Calculated properties

| compound | system | method | remark | adsorption energy of the intact molecule, negative when bound [eV] |
|---|---|---|---|---|
| amorphous HfO2 surface bearing 6.7 OH groups per nm² | tetrakis(dimethylamido)hafnium adsorbed on a full inhibitor layer of trimethoxy(phenyl)silane (bound by SiPh(OMe)3 + H* → SiC8H11O2* + CH4O; 2.5 per nm²), less one molecule per cell,, in-plane cell area 1.19 nm² | optB88-vdW//r2SCAN+rVV10 | not checked against measurements; one patch of a glass that a learned potential made; the reference layer relaxed to a lower form | -1.25 |
| amorphous Al2O3 with 7.2 OH per nm² | bis(ethylcyclopentadienyl)ruthenium adsorbed on a full inhibitor layer of acetylacetone (enol) (bound by Hacac + OH* → C5H7O2* + H2O; 3.6 per nm²), 1.11 nm² cell | ωB97M-V//r2SCAN+rVV10 | not checked against measurements; crowded by its periodic images; one patch of a glass that a learned potential made; the slab has a lower form | -0.83 |
| methylated amorphous SiO2 with 2.8 × 10¹⁴ Si-CH3/cm² and 1.4 × 10¹⁴ OH/cm² (SiOCH model) | bis(2,4-dimethylpentadienyl)ruthenium adsorbed, in-plane cell area 1.45 nm² | rev-vdW-DF2//r2SCAN+rVV10 | not checked against measurements; one patch of a glass that a learned potential made; the slab may have a lower form | -0.78 |
| amorphous TiO2 with 4.1 OH per nm² | MoO2Cl2 adsorbed on a full inhibitor layer of butylphosphonic acid (bound by BuPO3H2 + OH* → PC4H10O3* + H2O; 3.4 per nm²), less one molecule per cell,, 1.46 nm² cell | r2SCAN+rVV10 | not checked against measurements; one patch of a glass that a learned potential made; the reference layer relaxed to a lower form | -0.88 |
| bare W(110) | bis(tert-butylimido)bis(dimethylamido)molybdenum adsorbed on a full inhibitor layer of trimethoxy(propyl)silane (bound by Si(nPr)(OMe)3 → SiC5H13O2* + CH2O* + ½ H2; 2.0 per nm²), 1.48 nm² cell | optB88-vdW//r2SCAN+rVV10 | not checked against measurements | -1.17 |
| Si0.5Ge0.5(100)-(2×1) slab with one H adsorbed on each atom of the surface dimers | Mo(CO)6 adsorbed, in-plane cell area 1.22 nm² | r2SCAN+rVV10 | not checked against measurements; one random arrangement of the alloy | -0.43 |
| bare Cu(111) | HfCl4 adsorbed on a full inhibitor layer of ethanethiol (bound by EtSH → C2H5S* + ½ H2; 6.1 per nm²), less one molecule per cell,, 1.48 nm² cell | rev-vdW-DF2//r2SCAN+rVV10 | not checked against measurements; the inhibitors move aside, over an unknown barrier | -0.84 |
| amorphous Si3N4 surface with 4.3 NH2 nm⁻² and 4.3 NH nm⁻² | methoxo(methyl)bis(methylcyclopentadienyl)hafnium adsorbed on a full inhibitor layer of acetic acid (bound by AcOH + NH2* → C2H3O2* + NH3; 4.3 per nm²), in-plane cell area 1.16 nm² | ωB97M-V//r2SCAN+rVV10 | not checked against measurements; one patch of a glass that a learned potential made; the slab has a lower form | -0.99 |
| clean (100)-oriented TiN surface | MoOCl4 adsorbed on a full inhibitor layer of bis(dimethylamino)dimethylsilane (bound by SiMe2(NMe2)2 → SiC4H12N* + C2H6N*; 1.1 per nm²), in-plane cell area 1.78 nm² | optB88-vdW//r2SCAN+rVV10 | not checked against measurements | -5.00 |
| bare Ru(0001) surface | tetrakis(dimethylamido)hafnium adsorbed on a full inhibitor layer of (dimethylamino)trimethylsilane (bound by SiMe3(NMe2) → SiC5H14N* + ½ H2; 1.9 per nm²), less one molecule per cell,, in-plane cell area 1.57 nm² | optB88-vdW//r2SCAN+rVV10 | not checked against measurements | -1.92 |
| bare Mo(110) surface | MoO2Cl2 adsorbed on a full inhibitor layer of methanethiol (bound by MeSH → CH3S* + ½ H2; 7.8 per nm²), in-plane cell area 1.54 nm² | optB88-vdW//r2SCAN+rVV10 | not checked against measurements; the adsorbed precursor is ionized, so this holds only at about one per cell | -1.15 |
| Cu2O(100) with 5.6 bridging OH per 100 Å² (model for the native oxide on copper) | bis(ethylcyclopentadienyl)ruthenium adsorbed on a full inhibitor layer of butanethiol (bound by BuSH + OH* → C4H9S* + H2O; 5.6 per nm²), in-plane cell area 1.43 nm² | r2SCAN+rVV10 | not checked against measurements; crowded by its periodic images | -0.52 |
| hydroxylated (-111) surface of monoclinic ZrO2, with 4.5 bridging OH groups per nm² | bis(ethylcyclopentadienyl)ruthenium adsorbed on a full inhibitor layer of 3-hexyne (bound by hexyne + H* → C6H11*; 3.0 per nm²), in-plane cell area 1.33 nm² | optB88-vdW//r2SCAN+rVV10 | not checked against measurements | -0.91 |
| a-MoO3 with 4.1 OH/nm² (Mo native oxide model) | MoOCl4 adsorbed, in-plane cell area 1.46 nm² | optB88-vdW//r2SCAN+rVV10 | not checked against measurements; one patch of a glass that a learned potential made | -0.98 |